DFT results

[r2SCAN] GaSbO4 (space group I41md): bulk modulus = 214 GPa